Simulation summary

Compound, Case, Method, Remark, Bader charge of the reacting Mg atom in the activated complex [e], Bader charge of the reacting O atom in the activated complex [e], Bader charge of the reacting Ta atom in the activated complex [e], Bader charge of the reacting F atom in the activated complex [e]
bare MgO(100), "ligand transfer O* + TaF5 → O-TaF4* + F*, which hands F to a top Mg atom (originally bonded to 5 O), 1.41 nm² cell", r2SCAN+rVV10, the saddle may be that of another motion, 1.76, -1.49, 3.14, -0.91